DFT results

| Formula | Case | Functional | Remark | Adsorption energy (negative if bound) [eV] |
|---|---|---|---|---|
| SH adsorbed on bare Cu(111) | coverage 1.14 per nm², intact | RPBE | the same calculation in r2SCAN+rVV10 missed its lab check | -2.23 |
| AlMe2Cl adsorbed on hydroxylated monoclinic HfO2(001), with 7.6 bridging OH per nm² | associative (non-dissociative) adsorption at 0.95 nm⁻² | rev-vdW-DF2//r2SCAN+rVV10 | not checked against measurements; counts from the monomer, though the vapour can be largely dimers | -1.92 |
| SiH4/GaP(110), clean surface | associative (non-dissociative) adsorption at 0.80 nm⁻² | r2SCAN+rVV10 in VASP | this method missed its lab check | -0.39 |
| NH3 adsorbed on amorphous Al2O3 with 7.2 OH per nm² | coverage 0.90 per nm², intact | rev-vdW-DF2//r2SCAN+rVV10 | not checked against measurements; one small patch, and a learned potential made the glass; the surface is metastable, as it has a lower form | -1.14 |